YTlGeI6 [P312, trigonal] was studied in SevenNet-l3i5 (machine-learned potential), where its shear modulus (Hill average) equals 4.53 GPa, its Young's modulus (Hill average) equals 12.01 GPa, its elastic constant C11 equals 22.89 GPa, its elastic constant C12 equals 12.21 GPa, its elastic constant C13 equals 8.06 GPa and its elastic constant C33 equals 11.17 GPa.